Calculated properties

DFT (r2SCAN) gives orthorhombic Mn1 Mo1 Rh2 [Pmma] a volume of 14.2 Å³/atom.
r2SCAN+D4 predicts that orthorhombic As1 Au1 Te1 [Pca2_1] has a volume of 26.2 Å³/atom.